We ran PBEsol+DMFT on Fe1 O1 Se1 in P21/c, No. 14 (20 GPa) and found that its largest instantaneous moment of a d shell is 1.321 μB. When Ge2 Ni1 Y1 in Cmcm, No. 63 (+3% biaxial strain parallel to (010)) is calculated with MS-B86bl, the density of states within about 0.2 eV of the Fermi level is 0.397 states/eV per atom. When ZrTi2Pt in Ama2 (on the lattice of Ti2VPt) is calculated with HSE06, the computed band gap is 0.00 eV. When rock salt cadmium(II) oxide (-1% biaxial strain parallel to (001)) is calculated with revTPSS, the density of states within about 0.2 eV of the Fermi level is 0.197 states/eV per atom, the mean Fermi velocity is 2.251 10⁵ m/s, the energy relative to the unstrained cell is 1.966 meV/atom and the mean in-plane stress, positive in tension is -2.488 GPa. When In3Ga3N3PAs2 in P1 (at 4.5 GPa) is calculated with PBEsol, the volume is 17.5 Å³ per atom. We ran r2SCAN+D3(BJ) on C10H24P2O4 in C2/m, No. 12 (remark: doubtful: it includes the strain energy of another functional's geometry) and found that its formation energy is -0.32 eV per atom. When Fe1 Pd9 Ti2 in P4/mmm, No. 123 is calculated with optPBE-vdW, the computed band gap is 0.00 eV. We ran LAK on As6 B1 Ga2 In3 in P3m1, No. 156 (remark: doubtful: it includes the strain energy of another functional's geometry) and found that its formation energy is -0.19 eV per atom.